K₈TaMo₇O₂₄ (space group P4/mmm)
functional: r2SCAN
minimum plasma frequency over polarization directions: 1.15 eV
intermediate-to-maximum principal plasma frequency ratio: 1
solar absorptance of a flat surface: 39 %
luminous transmittance in daylight (10 nm film): 98 %
quasi-static Q_LSPR (−ε_1/ε_2) at 633 nm: 2.56
optical reflectivity at a wavelength of 633 nm: 68 %

GeB₂O₅ (space group P1)
functional: HSE06
calculated min. direct gap: 6.83 eV
calculated energy gap including spin-orbit interaction: 6.81 eV
mass density: 2.28 g/cc
decomposition energy ΔE_d (compound minus competing phases): 49 meV atom⁻¹